Relaxed structures from a DFT study of Tc on Hf's site in HfO2 (P21/c)

They can include metastable forms, forms that only their symmetry keeps from distorting, and reference structures, such as a clean host or a free molecule. Many lattices were held, and may come from another functional. Learned potentials proposed many of the starting structures, and made any amorphous part.

A supercell with the defect (47 Hf, 96 O and 1 Tc atoms, charge +3), relaxed in r2SCAN:
144
Lattice="-4.2489 10.3633 -5.2169 4.2489 10.3633 5.2169 11.0918 -5.1816 -5.2374" pbc="T T T"
Hf 7.712 5.391 -8.933
O 6.17 6.517 -7.945
O 6.659 3.855 -7.723
O 6.676 9.035 -7.726
O 8.512 6.079 -7.062
O 8.487 0.869 -7.043
O 3.369 6.067 -7.049
O 8.495 11.226 -7.022
Hf 5.095 10.153 -6.753
Hf 5.081 4.969 -6.743
Hf 7.288 2.369 -6.316
Hf 2.214 7.564 -6.32
Hf 7.298 7.553 -6.314
O 9.014 3.456 -6.051
O -1.2 8.609 -6.051
O 9.037 -1.711 -6.038
O 3.873 3.484 -6.017
O 3.895 8.682 -5.996
O 9.013 8.659 -6.005
O 10.868 1.269 -5.35
O 10.849 -3.934 -5.344
O 5.715 1.267 -5.33
O 0.638 6.452 -5.35
O 5.733 6.451 -5.333
O 0.605 11.608 -5.341
O 5.731 11.627 -5.339
O 10.843 11.602 -5.326
O 6.206 3.922 -5.109
O 1.106 9.11 -5.136
O 6.225 9.106 -5.105
O 8.092 6.855 -4.451
O 8.057 1.705 -4.44
O 2.933 6.913 -4.417
O -2.179 12.067 -4.428
O 2.925 12.06 -4.396
O 8.049 12.081 -4.424
Hf 9.759 2.798 -4.154
Hf -0.463 7.966 -4.153
Hf -0.493 13.137 -4.17
Hf 9.771 -2.368 -4.142
Hf 4.638 2.808 -4.13
Hf 4.648 7.995 -4.132
Hf 9.744 8.023 -4.123
Hf 4.655 13.16 -4.147
Hf 9.767 13.166 -4.134
Hf 1.735 10.531 -3.775
Hf 6.875 0.222 -3.702
Hf 12.006 0.21 -3.706
Hf 11.988 5.349 -3.681
Hf 1.754 5.408 -3.704
Hf 6.87 5.39 -3.708
Hf 6.866 10.592 -3.712
Hf 11.989 10.574 -3.697
Hf 6.895 15.755 -3.73
O 8.588 -0.881 -3.408
O 3.452 4.313 -3.414
O 8.578 4.28 -3.412
O -1.624 9.497 -3.433
O 8.576 9.492 -3.411
O 3.456 14.635 -3.378
O 8.593 14.669 -3.421
O 3.45 9.519 -3.348
O 10.43 6.503 -2.798
O 5.294 1.329 -2.726
O 10.441 1.334 -2.741
O 0.188 6.513 -2.731
O 5.307 6.518 -2.73
O 0.25 11.688 -2.719
O 5.269 11.687 -2.717
O 10.411 11.699 -2.722
O 5.28 16.847 -2.736
O 5.79 -1.353 -2.522
O 0.68 3.842 -2.509
O 5.77 3.85 -2.478
O 10.922 3.852 -2.522
O 0.693 9.033 -2.516
O 5.788 9.029 -2.494
O 10.894 9.038 -2.508
O 5.795 14.205 -2.518
O 0.738 14.008 -2.306
O 12.761 6.082 -1.861
O 2.483 0.853 -1.81
O 7.624 0.893 -1.815
O 2.506 6.079 -1.819
O 7.632 6.06 -1.827
O 7.595 11.237 -1.809
O 2.49 16.351 -1.777
O 2.409 11.358 -1.72
Hf 4.21 -0.226 -1.555
Hf -0.923 10.111 -1.57
Hf 4.268 15.389 -1.58
Hf -0.886 4.978 -1.515
Hf 4.214 4.975 -1.524
Hf 9.333 4.96 -1.541
Hf 4.295 10.112 -1.501
Hf 9.333 10.162 -1.519
Hf -0.913 15.332 -1.474
Hf 1.314 2.37 -1.09
Hf 6.437 2.373 -1.088
Hf 11.553 2.377 -1.096
Hf 6.458 7.545 -1.11
Hf 1.329 7.563 -1.092
Hf 11.567 7.569 -1.113
Tc 1.351 12.686 -1.109
Hf 6.434 12.74 -1.102
Hf 1.318 17.908 -1.075
O 3.041 3.457 -0.811
O 8.134 3.485 -0.787
O 13.269 3.467 -0.82
O 8.16 8.646 -0.81
O 3.016 8.712 -0.778
O 2.823 13.725 -0.849
O -0.115 11.733 -0.272
O 9.996 6.447 -0.147
O 4.878 6.458 -0.124
O 4.801 11.633 -0.122
O 0.267 3.929 0.118
O 10.472 3.923 0.087
O 5.371 9.11 0.096
O 10.484 9.117 0.093
O 0.213 9.168 0.097
O 0.277 14.25 0.118
O 5.21 14.287 0.064
O 0.253 19.452 0.113
O 5.338 3.927 0.183
O 1.989 12.143 0.72
O 2.085 6.903 0.805
O 7.206 6.883 0.794
O 12.31 6.897 0.772
O 7.134 12.105 0.801
O 2.072 17.257 0.805
Hf 3.8 7.973 1.087
Hf 8.932 8 1.058
Hf 3.806 13.157 1.138
Hf 6.05 5.429 1.497
Hf 6.011 10.572 1.522
O 2.701 4.312 1.837
O 2.622 9.507 1.799
O 7.723 9.491 1.777
O 2.613 14.655 1.784
O 4.465 6.455 2.499
O 4.419 11.698 2.493
O 4.915 9.002 2.713
Hf 3.364 10.135 3.709
